{"compound": "MgNi₂Ta", "space_group": "P4/mmm", "method": "PBEsol", "resistivity ρ at 300 K [uOhm cm]": 17}
{"compound": "Al₃CuGe₂Y₃", "space_group": "P6̄2m", "method": "PBEsol", "resistivity ρ at 300 K [uOhm cm]": 38}